1. In3GaP3As (Pm), -0.75% biaxial strain in the (001) plane: r²SCAN calculated energy gap 0.88 eV
2. hexagonal SrAuAs (P63/mmc): PBEsol formation energy per atom -0.93 eV per atom
3. monoclinic Ca3MnC4 (C2/m): r²SCAN formation energy per atom -0.12 eV per atom
4. tetragonal TiZrV2Si2 (I4mm): PBEsol bulk modulus K 166 GPa